First-principles data

When an In atom (neighbours O at 2.12, 2.12, 2.13, 2.14 and 2.22 Å; nearest metal Zn at 3.12 Å; 5.06 Å from the defect) at an O vacancy holding one H (charge 0; as H on metal; the missing O was bonded to 2 In, 1 Ga and 1 Zn; nearest metals In at 1.9 Å, In at 2.1 Å, Zn at 2.2 Å, Ga at 3.3 Å and Ga at 3.4 Å) in InGaZnO$_4$ in the amorphous phase is calculated with LAK on r2SCAN geometries (remark: not checked against measurements; a learned potential made the glass; it may ionize in a larger cell; the isotropic part lacks core polarization; this form is never the stable one in HSE06), the A$_{iso}$(¹¹⁵In) is 93.0 MHz, the ¹¹⁵In hyperfine interaction along the principal axis of weakest coupling is 92.0 MHz, the ¹¹⁵In hyperfine coupling tensor principal component (intermediate in magnitude) is 92.0 MHz and the largest-magnitude principal value of the ¹¹⁵In hyperfine tensor is 94.0 MHz.